First-principles data

RPBE on r2SCAN geometries gives solute K atoms in VN [No. 187] (chemical potentials bounded by the elemental phases or spontaneous vacancy formation, competing compounds not considered) (remark: the same calculation in r2SCAN missed its lab check; a structure wasn't relaxed in its final electronic state; this route is in doubt) an activation energy for V-vacancy-mediated diffusion at equilibrium under V-rich conditions, referenced to the most stable site of 5.66 eV and an equilibrium activation energy Q for diffusion via V vacancies in the N-rich limit, measured from its lowest-energy site of 3.71 eV.